First-principles data

Calculations on La on the Hf site in o-hafnium(IV) oxide (space group Pca2₁, orthorhombic) (net spin 3 μB at charge +2 and 2 μB at charge +1) with HSE06 hybrid DFT (remark: the same atoms are lower as another defect; the spin is unsure; from an extrapolated curve; such barriers missed their lab check, and real ones can be far lower) yield a non-radiative hole-capture barrier by Marcus theory, starting from charge state +1 of 0.15 eV. With HISS, we obtain for a complex of a Si-on-C antisite defect and a F interstitial defect in 4H-carborundum (on the quasi-cubic site of C, net spin 1 μB at charge +2 and 0 μB at charge +1, in a metastable form at charge +1) (remark: one charge is never the lowest (negative U); such barriers missed their lab check, and real ones can be far lower) an electron capture barrier from Marcus theory (initial charge state +2) of 1.83 eV, a classical hole trapping barrier from configuration-coordinate potential energy curves, defect charge +1 before capture of 0.02 eV and a non-radiative hole-capture barrier by Marcus theory, starting from charge state +1 of 0.03 eV.